DFT results

compound, case, theory, average Cu–O(carboxyl) bond length [Å], mean Cu–O(water) bond distance [Å], count of donated hydrogen bonds to outer-sphere water, count of accepted hydrogen bonds from outer-sphere water
monoanion [Cu(C2H3O2)3(H2O)2]⁻ in water solution, "square pyramidal, doublet, ligand bound by 3 carboxyl O; ligand, in any protonation state: acetate", B3LYP-D4/C-PCM with 12 explicit outer waters, 1.988, 2.165, 2, 10